Simulation summary

[HSE06-D3(BJ)//r2SCAN+rVV10] Si(001)-(2×1):Cl, neutral N atom on Si's site, surface cell area 2.36 nm² (remark: r2SCAN+rVV10 missed its lab check): segregation energy from the ninth atomic layer to the top atomic layer, with that site's Cl gone to the gas as ½ Cl2 (negative if favourable) = 0.24 eV